[RPBE//rev-vdW-DF2] reaction Ru(cymene)(chd)* → Ru(cymene)* + chd* on Ru(0001) precovered with 10.1 H per nm², 1.59 nm² cell, chd: 1,3-cyclohexadiene, cymene: p-cymene (remark: the layer rearranges into a higher form than its reference, and a lower one may exist; the search may have missed a lower arrangement of the layer; the path may rise further; only an estimate, as no saddle converged; the reactant is unbound in this method, so this means little): activation barrier from the adsorbed reactant = 1.08 eV
[PBEsol on r2SCAN geometries] Ni2Si (Pnma), Li migration by the vacancy mechanism, on Ni's site, paired with a vacancy of Ni, axes b < a < c (remark: not checked against measurements): solute-vacancy binding energy (positive if they attract) = 0.11 eV
[HSE06] monoclinic HfO2 (P21/c), Lu on Hf's site next to Zr on Hf's site, charge 0, spin 1/2, about C1 symmetry, nucleus: Hf with 7 O at 2.04 to 2.21 Å, 2.21 Å from the atom with the most spin (remark: the isotropic part lacks core polarization): principal ¹⁷⁷Hf hyperfine value (smallest in size) = -13.5 MHz, principal ¹⁷⁷Hf hyperfine value (middle in size) = -14.4 MHz, principal ¹⁷⁷Hf hyperfine value (largest in size) = -16.0 MHz
[r2SCAN-D4//ωB97X-D3(BJ)] ReCl5 + CH3CH(CH3)OH → Re(CH3CH(CH3)O)Cl4 + HCl (protonolysis, gas phase) (remark: the same calculation in ωB97M-V missed its lab check on transition metals' reaction enthalpies; strong spin-orbit coupling is left out): reaction enthalpy at 298 K = -37.3 kJ/mol
[r2SCAN on HSE06 geometries] diamond (carbon), substitutional Mg atom paired with a C interstitial, charge -1, spin 1/2, about Cs symmetry, nucleus: C with 4 C at 1.41 to 1.60 Å and 1 Mg at 2.31 Å, 1.41 Å from the atom with the most spin (remark: in a test radical the isotropic part was over 25% off the all-electron value): isotropic ¹³C hyperfine coupling a = -28.9 MHz, axial ¹³C hyperfine coupling b (A∥ = a + 2b) = -0.89 MHz
[r2SCAN+rVV10] bare Si0.5Ge0.5(100) slab with surface dimers buckled in a p(2 × 2) pattern, F atom (in BF2; bonded to B; one of 2 alike) of reacted BF3 (split into BF2 (on Ge) and F (on Si)), coverage 0.82 per nm² (remark: one random arrangement of the alloy; other products may be lower): bond length F-B = 1.32 Å, height above the adsorbate-free surface's top heavy atom = 2.2 Å
[HSE06] gallium nitride (GaN), Ga-site Ca paired with a H interstitial, in its lowest form at each charge (remark: a charge isn't stable at this strain; not checked against measurements): transition level above the valence band top at -2% biaxial strain in the (001) plane (+1/0) = -0.019 eV, transition level above the valence band top at +2% biaxial strain in the (001) plane (+1/0) = -0.001 eV
[harmonic transition-state theory on rev-vdW-DF2] reaction Ir(C2H4)2(acac)* → Ir(C2H4)(acac)* + C2H4* on Ir(111) precovered with 5.6 CO per nm², 1.61 nm² cell, acac: acetylacetonate (remark: this method missed its lab check on clean surfaces' barriers; may be too fast, as any rise to the separated fragments isn't counted): log10 of the forward rate constant in s⁻¹ (200 °C) = 6.3, log10 of the forward rate constant in s⁻¹ (300 °C) = 7.5, log10 of the forward rate constant in s⁻¹ (400 °C) = 8.4, log10 of the reaction probability per collision from the gas (300 °C, if the layer doesn't block it) = 0.0